Q: What does r²SCAN give for neutral antisite Zn on the Mg sublattice (next to 1 Ga, 10 Mg and 1 Zn) in hexagonal GaZnMg14 [P-6m2, #187] (48-atom cell, chemical potentials of the pure elements)?
A: The defect formation energy is 0.10 eV.